First-principles data

- Cs3Li2PuCl9 (P-3m1): r2SCAN+rVV10 nearest neighbours (Li–Cl) 2.32 Å, nearest neighbours (Pu–Cl) 2.59 Å, nearest neighbours (Cs–Cl) 3.52 Å
- Ti2VGa (P42/mmc): r²SCAN nearest neighbours (Ti–Ti) 2.47 Å, nearest neighbours (V–V) 2.51 Å, nearest neighbours (V–Ga) 2.79 Å
- Cs$_2$AlPu$_3$O$_{12}$ (C2/m): r2SCAN+U nearest neighbours (Al–O) 1.87 Å, nearest neighbours (Pu–O) 1.89 Å, nearest neighbours (Cs–O) 3.22 Å
- Zr$_6$Rh$_5$Ir (Immm): r²SCAN nearest neighbours (Zr–Rh) 2.73 Å, nearest neighbours (Zr–Ir) 2.81 Å
- SrPd(SO$_4$)$_2$ (R$\bar{3}$): r²SCAN nearest neighbours (S–O) 1.48 Å, nearest neighbours (Pd–O) 2.24 Å, nearest neighbours (Sr–O) 2.80 Å
- Rh$_3$ZnIn$_2$ (P4/mmm): r²SCAN nearest neighbours (Rh–Zn) 2.64 Å, nearest neighbours (Rh–In) 2.73 Å
- Li2PbNpBr8 (P-1): r2SCAN+U nearest neighbours (Li–Br) 2.50 Å, nearest neighbours (Np–Br) 2.74 Å, nearest neighbours (Pb–Br) 2.99 Å
- InGa$_5$ (P4/mmm): r²SCAN nearest neighbours (Ga–Ga) 2.88 Å, nearest neighbours (In–In) 3.08 Å